First-principles data

At the r2SCAN meta-GGA level, a (110)-oriented surface of YAuAgIn [F-43m, No. 216] (7.3-Å-thick slab) shows a work function of 3.87 eV.

According to DFT (PBEsol), a (111)-oriented surface of AuCu3-type YSn3 [Pm-3m, No. 221] (10.7-Å-thick slab) has a work function of 3.92 eV.